Simulation summary

formula	case	theory	remark	result
amorphous SiO2 surface with 4.1 OH groups per nm²	band of the bend of CH bonded to two C (the 4th highest in wavenumber of 6 such; 2 modes per cell) at the reacting site after the step O-H* + SiPh(OMe)3 → O-SiPh(OMe)2* + MeOH, 1.5 nm² supercell	DFT (PBEsol)	such values missed their lab check in r2SCAN+rVV10; one small patch, and a learned potential made the glass; the product may have lower forms	harmonic band position averaged over modes with intensities as weights 982 1/cm
pristine Si(001)(2×1)	gain peak (mostly the Si-H stretch of SiH bonded to three Si) in the infrared difference spectrum (after less before, reacting groups only, field normal to the surface, 20 cm-1 line width) of the step BH3(g) → BH2* + H* (at neighbouring atoms of two dimers in one row (bare Si and bare Ge)), 2.4 nm² supercell	r2SCAN+rVV10	the product may have lower forms	harmonic wavenumber 2159 1/cm